bromine-doped 2H-MoSe₂ (P63/mmc) at a doping level of 3.2×10²⁰ atoms/cm³ (1% Se-site substitution), bulk van der Waals crystal, ordered neutral dopants, lattice fixed at undoped-host r2SCAN+rVV10 values, 3m site
functional: r2SCAN+rVV10
remark: not checked against measurements
mean nearest-neighbor distance of Br: 2.617 Å
displacement of Br from the lattice site: 0.10 Å
magnetic moment per dopant: 0.37 μB
mean nearest-neighbor distance of the replaced atom in the undoped host: 2.530 Å